CH3CHI adsorbed on Ir(111) already carrying 7.8 Cl adatoms per square nanometre, supercell area of 1.03 nm²
functional: optB88-vdW//rev-vdW-DF2
remark: the same calculation in rev-vdW-DF2 missed its lab check on clean surfaces; the search may have missed a lower arrangement of the layer
formation energy E_f with respect to gaseous CH4, HI and H2: 1.60 eV